Calculated properties

PbZrO$_{4}$ (P2/c)
functional: r²SCAN
ρ: 7.62 g/cm^3
energy relative to the most stable decomposition products: 35 meV atom⁻¹
cohesive energy (E$_{coh}$): 5.60 eV/atom

InGa$_{2}$As$_{3}$ (Cc)
functional: HSE
calculated lowest direct bandgap: 1.00 eV
calculated E$_{g}$ (with SOC): 0.88 eV

Pt$_{4}$Te$_{3}$Cl$_{4}$ (P$\bar{1}$)
functional: HSE06+D3
enthalpy of formation: -0.4 eV/atom

kesterite Cu$_{2}$BeSnSe$_{4}$
functional: r²SCAN
volume per atom: 22 Å³/atom

ZrSn$_{2}$O$_{6}$ (P$\bar{3}$1m)
functional: an optimally tuned hybrid (PBE-based, with a spin-orbit correction)
calculated band gap indirectness (E$_{dir}$ − E$_{g}$) from the optimally tuned hybrid: 0.00 eV

CaTi$_{2}$O$_{5}$ (Pmmn)
functional: r²SCAN
volume per atom: 13 Å³/atom

NiGe(BO$_{3}$)$_{2}$ (R$\bar{3}$)
functional: r2SCAN+U+rVV10
modulus of elasticity in shear: 115 GPa
Young modulus: 289 GPa

Y$_{4}$TlInSe$_{2}$ (P$\bar{6}$m2)
functional: r²SCAN
enthalpy of formation: -1.2 eV/atom

CoIr$_{2}$Te$_{6}$ (C2/m), (001) facet, slab: large
functional: r²SCAN
H adsorption energy (r2SCAN): 0.29 eV
r²SCAN adsorption energy of CH$_{3}$: 0.78 eV
E$_{ads}$(H) − E$_{ads}$(CH$_{3}$) (r²SCAN): -0.48 eV

Zr$_{2}$GeTe (P6$_{3}$/mmc)
functional: r2SCAN+rVV10
enthalpy of formation: -1.0 eV/atom

TaSe (P$\bar{6}$m2)
functional: r²SCAN
enthalpy of formation: -0.3 eV/atom

Ta$_{5}$Mo$_{3}$ (P4/mmm)
functional: r²SCAN
B$_{0}$: 227 GPa